DFT results

Formula	System	Method	Spin density integrated over the atom's Voronoi cell [electrons]	Local p-channel spin population (PAW-sphere projection) [electrons]	d-projected spin magnetization within the atom's PAW sphere [electrons]
diamond cubic Si	iron interstitial defect, charge 0, spin 1, about Td symmetry, nucleus: Si with 4 Si at 2.35 to 2.36 Å, 4.52 Å from the atom with the most spin, mean of 12 alike	hybrid DFT (HSE06)	0.000	0.002	-0.001